First-principles data

LiCuGa2Se4 (I-42m)
functional: r²SCAN
ΔE$_{f}$: -0.80 eV/atom